First-principles data

Task: estimate the HSE06 result for Ca2ZnAs2 (space group Cmc21).
Answer: calculated E_g 1.56 eV